Computed values

At the DFT-PBEsol level, Sn substituting for Ti in MnTiVSe4 (P1) (1 in 4) (remark: doubtful: it relaxed to a cell whose proportions differ from the given one's by over 8%) shows a substitutional energy of 3.08 eV.
At the PET-OMAD-S (machine-learned potential) level, silver on the magnesium site in Ca2MgPt4Al3 (P-4m2) (1 in 4) shows a substitutional energy of 0.93 eV.
According to MACE-MPA-0 (machine-learned potential), In substituting for Sn in Ba2CaSnSe4 (P2/m) (1 in 4) has a substitutional energy of 0.20 eV.
At the r2SCAN+rVV10 level, chlorine on the fluorine site (site 1 of 2) in a sheet of PdTaF6 (1 in 24) shows a substitutional energy of 1.86 eV.
According to MACE-MPA-0 (machine-learned potential), palladium on the nickel site in Ni3In (P6_3/mmc) (1 in 18) has a substitutional energy of -0.33 eV.
According to DFT (LDA), silver on the palladium site (11-fold site) in Pd7SnGe2 (Fmmm) (1 in 21) (remark: doubtful: it includes the strain energy of another functional's geometry) has a substitutional energy of 0.97 eV.
According to DFT-PBEsol, molybdenum on the yttrium site in M-YTaO4 (1 in 8) has a substitutional energy of 7.62 eV.
According to DFT-PBEsol, phosphorus on the selenium site (next to 1 As and 1 Se) in As2Se5 (Fdd2) (1 in 20) has a substitutional energy of 1.13 eV.
According to PET-OMAD-S (machine-learned potential), Cs substituting for Rb in RbTlIn2Cl4 (P2/m) (1 in 4) has a substitutional energy of -0.05 eV.
According to DFT-r2SCAN, W substituting for Nb in Nb3Rh (Pm-3n) (1 in 24) has a substitutional energy of 0.60 eV.
According to r2SCAN+rVV10, manganese on the tin site in rock-salt SnTe (1 in 16) has a substitutional energy of -0.29 eV.
According to PET-OMAD-S (machine-learned potential), copper on the ruthenium site (site 3 of 3) in Ca2Ru3CoB4 (P-4m2) (1 in 12) has a substitutional energy of 0.39 eV.